DFT results

formula; space group; theory; lattice constant a [Å]; lattice constant b [Å]; lattice constant c [Å]; density [g/cm³]; mean distance to the nearest neighbour [Å]; β of the conventional cell [°]
monoclinic Cu2In2STe3; No. 5; HSE06 hybrid DFT; 13.57; 6.077; 6.083; 5.699; 2.490; 116.3